crystal & case & functional & remark & result \\
\hline
the gas-phase reaction Zr(NMe2)4 + HF → ZrF(NMe2)3 + HNMe2 & - & CCSD(T)//PBE0-D3(BJ) & not checked against measurements; the reactants first form a complex; the barrier from the reactants' complex may be much higher & enthalpy of activation, ΔH‡, at T = 298 K for a single step, with separated reactants as the zero of enthalpy -48.0 kJ/mol \\
gas-phase reaction Ru(EtCp)(dmpd) + HF → Ru(dmpd)F + EtCpH & dmpd: 2,4-dimethylpentadienyl & r²SCAN-D4//PBE0-D3(BJ) & not checked against measurements; the saddle lies below the separated products; the barrier from the reactants' complex may be much higher & enthalpy of activation, ΔH‡, at T = 298 K for a single step, with separated reactants as the zero of enthalpy 98.7 kJ/mol \\
gas-phase reaction Hf(CH3)2Cp2 + HOSiH2OSiH2OH → Hf(OSiH2OSiH2OH)(CH3)Cp2 + CH4 & second reactant: a molecular model of a pair of neighbouring silanols; surface modeled: silica & ωB97M-V//ωB97X-D3(BJ) & not checked against measurements; a proton relay through the neighboring OH wasn't searched, and can be far lower & activation enthalpy at 298 K relative to the separated reactants on the singlet surface 1.0 kJ/mol \\
gas-phase reaction IrCp(CO)2 + NH3 → Ir(NH2)(CO)2 + CpH & - & ωB97M(2)//PBE0-D3(BJ) & not checked against measurements; the saddle lies below the separated products; the barrier from the reactants' complex may be much higher & enthalpy of activation, ΔH‡, at T = 298 K for a single step, with separated reactants as the zero of enthalpy 129.8 kJ/mol \\